Within RPBE on rescaled PBEsol geometries, brittle cleavage along a (0001) sheet of Ru solutes occupying Co lattice sites in cobalt metal (Co) (P63/mmc) (4.78 Ru atoms/nm² (1 per 4 primitive surface cells), charge-neutral supercell, cleaved between atomic layers 1.98 Å apart) (remark: the same calculation in PBEsol missed its lab check) is found to have a change in relaxed cleavage energy per ruthenium atom (energy of segregation from the crystal to the cleaved surface, negative means embrittlement) of -0.13 eV and a relative change in relaxed work of separation with respect to the pure crystal of -2.6 %.

Brittle cleavage along a (111) sheet of Ru solutes occupying Pt lattice sites in platinum (Pt) (Fm-3m) (3.72 Ru atoms/nm² (1 per 4 primitive surface cells), charge-neutral supercell, cleaved between atomic layers 2.27 Å apart) was studied in RPBE on rescaled r2SCAN geometries (remark: the same calculation in r2SCAN missed its lab check), where its change in relaxed cleavage energy per ruthenium atom (energy of segregation from the crystal to the cleaved surface, negative means embrittlement) equals 0.50 eV and its relative change in relaxed work of separation with respect to the pure crystal equals 11.3 %.